{"compound": "rutile SnO2", "space_group": "P4_2/mnm, #136", "system": "nearest-neighbor Al_{Sn}–Al_{Sn} pair, charge 0, spin 1, about C1 symmetry, nucleus: Sn with 6 O at 2.02 to 2.23 Å, 3.74 Å from the atom with the most spin", "method": "PBEsol on HSE06 geometries", "remark": "not a gapped ground state in this method; the isotropic part lacks core polarization", "isotropic ¹¹⁹Sn hyperfine coupling constant A_iso [MHz]": 67.3, "axial component b of the tin-119 hyperfine tensor (A∥ = A_iso + 2b) [MHz]": 2.16}